Computed values

Within HSE, the (001) surface of SbP5 [P21/m] (10.8 Å film) is found to have a calculated minimum direct band gap of 1.219 eV.